| Compound | System | Method | Remark | Result |
|---|---|---|---|---|
| gas-phase ion-pair formation e⁻ + Ga(NEtMe)3 → Ga(NEtMe)2⁻ + NEtMe⁺ (rearranged) + e⁻ | - | B2GP-PLYP-D3(BJ)//ωB97X-D3(BJ) | not checked against measurements | thermochemical onset at 0 K 6.76 eV |
| H interstitial near the interface between HfO$_{2}$/SiO$_{2}$ and Si$_{0.5}$Ge$_{0.5}$(001) strained to Si | 6.7 Å into the Si0.5Ge0.5 from interface 1, the upper (001) face of Si0.5Ge0.5 against SiO2, bonded to 1 Ge + 1 Si at charge +1, bonded to 1 Si at charge -1, Fermi level at the VBM of Si0.5Ge0.5, against H2 molecules | HISS | one site in one model; includes a wider rearrangement of the stack; its depth differs with its charge; not checked against measurements | ΔH$_{f}$ (q = +1) 1.10 eV |
| conversion of the ring species cyclo[CCHCH$_{2}$CH(O)CHCH]* to cyclo[CCHCHCH(O)CHCH]* with release of H* onto Ru(10$\bar{1}$5) | - | harmonic transition-state theory on optB88-vdW//rev-vdW-DF2 | the same calculation in rev-vdW-DF2 missed its lab check on barriers | lg(k$_{fwd}$/s⁻¹) at 200 °C 8.5; lg(k$_{fwd}$/s⁻¹) at 300 °C 9.3; lg(k$_{fwd}$/s⁻¹) at 400 °C 9.9; base-10 logarithm of the per-site reverse rate constant in s⁻¹ at 300 °C and unit coverages 3.3 |
| gaseous WCl5(SMe) | name: pentachloro(methanethiolato)tungsten | PBE0-D3(BJ)//ωB97X-D3(BJ) | not checked against measurements | IP_vert 9.39 eV; adiabatic ionization energy (rearranged cation) 8.59 eV; vertical electron affinity (VEA) 3.58 eV; AEA 3.87 eV; vertical detachment energy (VDE) of the anion 3.99 eV |
| diamond (C) | point defect $\mathrm{O_{C}}$, charge -1, spin 1/2, about Cs symmetry, nucleus: C with 4 C at 1.47 to 1.55 Å, 1.47 Å from the atom with the most spin, mean of 2 alike | PBEsol on HSE06 geometries | - | carbon-13 contact hyperfine coupling -14.1 MHz; dipolar ¹³C hyperfine coupling constant T (A∥ = a$_{iso}$ + 2T) 0.90 MHz; net spin within the atom's Voronoi cell 0.002 electrons |
| gas-phase negative ion formation via e⁻ + AlClI → AlI⁻ + Cl | - | r2SCAN-D4//ωB97X-D3(BJ) | not checked against measurements | thermochemical onset at 0 K 2.76 eV |
| the gas-phase dissociative ionization e⁻ + GeMe(CF3) → GeMe + CF3⁺ + 2 e⁻ | - | CCSD(T)//ωB97X-D3(BJ) | not checked against measurements | thermochemical onset at 0 K 11.87 eV |
| electron-induced dipolar dissociation of gaseous In(SiCl$_{3}$)Cl$_{2}$ into Cl⁻ and In(SiCl$_{3}$)Cl⁺ | - | ωB97M-V//ωB97X-D3(BJ) | not checked against measurements | thermochemical onset at 0 K 7.30 eV |
| α-cristobalite SiO2(101) with 4.9 single silanols per nm² | reaction O-H* + GeCl4 → O-GeCl3* + HCl (first ligand exchange), 1.63 nm² cell | r2SCAN+rVV10 | - | slab HOMO energy vs. vacuum before reaction -8.31 eV; energy of the slab's lowest unoccupied state relative to the vacuum level before reaction -1.60 eV; transition-state shift in the cell's outward dipole with respect to the surface before the reaction step -0.21 e Å |
| fluorine at the coincidence-lattice interface of rhodium (111) with the nitrogen-terminated (0001) face of WC-type TaN | lowest-energy site, one solute atom per 1.00 nm², 16:13 surface unit cell match, twist angle 13.9°, TaN strain 1.5% and 1.5% | r²SCAN | an idealized interface, with no sites tried inside the TaN | shortest F-Rh distance from the solute 2.25 Å; shortest F-N distance from the solute 2.63 Å; Bader charge of the fluorine solute -0.68 e; F solute Voronoi volume 13.2 Å³ |
| isolated neutral Sr–Ta atom pair | lowest-lying state found, measured from the free-atom dissociation limit | scalar-relativistic r2SCAN | not checked against measurements | interaction energy at a separation of 0.8 Å 575.5 eV; interaction energy at a separation of 0.9 Å 356.7 eV; interaction energy at a separation of 1 Å 224.9 eV |
| GaN:Zn,Zr (12.5 and 12.5 cat%, respectively), layered hexagonal structure with the layers fixed flat | zero external stress, random alloy modelled by one Ga$_{36}$Zn$_{6}$Zr$_{6}$N$_{48}$ SQS | GGA-PBEsol | not checked against measurements | lattice constant a 3.371 Å; lattice parameter c 4.728 Å |